First-principles data

compound  case  functional  remark  ¹⁷O QCC (C_Q) [MHz]  quadrupolar asymmetry
a-InGaO (In:Ga = 2:1)  O atom (bonded to 3 Ga; 2.74 Å from the defect) at an O vacancy holding one H (charge -1; as H on metal; the missing O was bonded to 2 In and 2 Ga; nearest metals In at 1.9 Å, Ga at 1.9 Å, Ga at 2.1 Å, In at 2.6 Å and Ga at 3.5 Å)  r2SCAN meta-GGA  such values missed their lab check; a learned potential made the glass; metals trap two of the electrons, and in HSE06 such forms are almost never as stable as charge +1  5.06  0.15